{"compound": "hydroxylated α-Al2O3(0001) slab carrying 15.3 bridging OH groups per square nanometer of surface", "system": "surface Al atom (bonded to 5 O; 1.4 Å below the adsorbate-free surface's top heavy atom) beside intact adsorbed BBr3, coverage 0.73 per nm²", "method": "PBEsol ΔSCF on r2SCAN+rVV10 geometries", "remark": "its lab check passed, but had no case like this; a bond of the surface opens", "ΔEB(Al 2p3/2) relative to the substrate line [eV]": 0.45}